Simulation summary

Calculations on the (101) facet of Na₂Sr₁₀Zn₁₂O₂₂(O₂) (P1) with DFT-r2SCAN (remark: perhaps lowered by a distortion) yield a surface formation energy of 0.81 J m⁻².